We ran GGA-PBE on neutral V_Nb in Co₆NbTa [P4/mmm, tetragonal] (32-atom cell) and found that its average outward relaxation of the first-neighbor shell around the defect is -0.099 Å and its maximum atomic displacement in the host lattice is 0.113 Å.
We ran GGA-PBEsol on neutral V_Ge (next to 4 Sn) in Sn₂GeSi [P3m1, trigonal] (32-atom cell) and found that its average outward relaxation of the first-neighbor shell around the defect is -0.476 Å and its maximum atomic displacement in the host lattice is 0.527 Å.
When neutral Au_In in Ga₂InAu₂ [P6₃/mmc, hexagonal] (30-atom cell) is calculated with r²SCAN, the average outward relaxation of the first-neighbor shell around the defect is -0.013 Å and the maximum atomic displacement in the host lattice is 0.033 Å.
We ran GGA-PBE on neutral V_Cd in spinel Al₂CdSe₄ (28-atom cell) and found that its average outward relaxation of the first-neighbor shell around the defect is -0.049 Å and its maximum atomic displacement in the host lattice is 0.075 Å.
When neutral V_P (next to 3 Ga and 1 In) in CuPt-ordered GaInP₂ [R3m, rhombohedral] (under +1.5% of biaxial strain in the (0001) plane ({111} on the underlying cubic axes), 28-atom cell) is calculated with GGA-PBE, the average outward relaxation of the first-neighbor shell around the defect is -0.019 Å and the maximum atomic displacement in the host lattice is 0.770 Å.
When neutral V_I in CsCl-type CsI [Pm3̄m, cubic] (32-atom cell) is calculated with GGA-PBE, the average outward relaxation of the first-neighbor shell around the defect is 0.013 Å and the maximum atomic displacement in the host lattice is 0.034 Å.
When a neutral Cd vacancy (site 1 of 4) in PdPtCd4Zn2 [Pmm2] (32-atom cell) is calculated with GGA-PBE, the average outward relaxation of the first-neighbor shell around the defect is -0.103 Å and the maximum atomic displacement in the host lattice is 0.279 Å.
We ran GGA-PBEsol on neutral V_Ge (site 2 of 6) in Ge₃C [P3m1, trigonal] (32-atom cell) and found that its average outward relaxation of the first-neighbor shell around the defect is -0.450 Å and its maximum atomic displacement in the host lattice is 0.625 Å.
When neutral V_Bi (site 1 of 2) in TiBi₂PbO₆ [R3, rhombohedral] (30-atom cell) is calculated with GGA-PBEsol, the average outward relaxation of the first-neighbor shell around the defect is 0.303 Å and the maximum atomic displacement in the host lattice is 0.890 Å.
We ran GGA-PBE on a neutral Fe-on-Bi antisite in BiFeO2S [P4mm] (30-atom cell) and found that its average outward relaxation of the first-neighbor shell around the defect is -0.058 Å and its maximum atomic displacement in the host lattice is 0.152 Å.
We ran GGA-PBE on neutral Ge_Si (site 1 of 3) in Ge₃Si [P3m1, trigonal] (36-atom cell) and found that its average outward relaxation of the first-neighbor shell around the defect is 0.046 Å and its maximum atomic displacement in the host lattice is 0.049 Å.
When neutral V_W (site 1 of 4) in WSTe [P3m1, trigonal] (36-atom cell) is calculated with PBE+D3(BJ), the average outward relaxation of the first-neighbor shell around the defect is -0.089 Å and the maximum atomic displacement in the host lattice is 0.111 Å.
When neutral V_Te (6-fold site) in Sb₂Te₃ [R3̄m, rhombohedral] (35-atom cell) is calculated with PBE+D3(BJ), the average outward relaxation of the first-neighbor shell around the defect is -0.137 Å and the maximum atomic displacement in the host lattice is 0.161 Å.
When neutral Li_Sr in Sr₃LiSbO₆ [R3̄c, rhombohedral] (44-atom cell) is calculated with GGA-PBE, the average outward relaxation of the first-neighbor shell around the defect is 0.061 Å and the maximum atomic displacement in the host lattice is 0.174 Å.
We ran GGA-PBE on a neutral Nb-on-Sn antisite in Nb6PbSn [Pm-3] (32-atom cell) and found that its average outward relaxation of the first-neighbor shell around the defect is -0.021 Å and its maximum atomic displacement in the host lattice is 0.021 Å.
When neutral Hf_Zr (8-fold site) in TiZr₂HfO₈ [I4̄, tetragonal] (24-atom cell) is calculated with GGA-PBEsol, the average outward relaxation of the first-neighbor shell around the defect is -0.015 Å and the maximum atomic displacement in the host lattice is 0.021 Å.